Calculated properties

Within vdW-DF-cx, the (100) facet of In3Ti4Hf2 (C2/m) (20.7 Å thin film) is found to have a vacuum work function of 3.42 eV.
Within DFT (PBEsol), the (001) facet of orthorhombic TiCaO3 (Pnma) (8.0 Å thin film) is found to have a surface energy per unit area of 1.11 J m⁻².